First-principles data

compound, symmetry, case, theory, remark, result
tetragonal Rb3CuO2, P41212, temperature: 300, "Boltzmann equation in PET-MAD, on a structure that the potential relaxed and DFT didn't", -, mean ratio of phonon linewidth to phonon frequency at room temperature from the Boltzmann equation with MLIP force constants 20.39 %
AgGe2AsP2, Cmc21, (010) surface, r2SCAN+rVV10, perhaps lowered by a distortion, surface energy 0.7 J m-2